Computed values

According to HSE06, Sc2PdAl3 in R-3m has a lowest zone-centre optic mode frequency (negative when imaginary) of 124.9 1/cm.
According to PBEsol, rutile (TiO₂) has a lowest zone-centre optic mode frequency (negative when imaginary) of 65.84 1/cm.